Simulation summary

The initial uptake of bis(ethylcyclopentadienyl)ruthenium after the inhibitor acetic acid (100 Pa; a layer with a one-molecule gap in each cell wherever it stays) on clean TiN(100) vs. amorphous Si3N4 (4.3 NH2/nm², 4.3 NH/nm²) (precursor supplied at 10 Pa) was studied in transition-state theory on optB88-vdW//r2SCAN+rVV10 (no better than guessing on published processes) (remark: r2SCAN+rVV10 missed its lab check on sticking probabilities; first steps on ideal surfaces, not a film's selectivity; one patch of a glass that a learned potential made; the limits are for a further step that takes 1 s or no time; the slab has a lower form; this approach missed its lab check on selectivity; uptake on Si3N4 is rough; uptake on TiN(100) is rough), where its lower bound of log10 of the TiN(100)-to-Si3N4 uptake-rate ratio at 150 °C equals 19.4 and its upper limit of lg(R_TiN(100)/R_Si3N4) at T = 150 °C equals 27.3.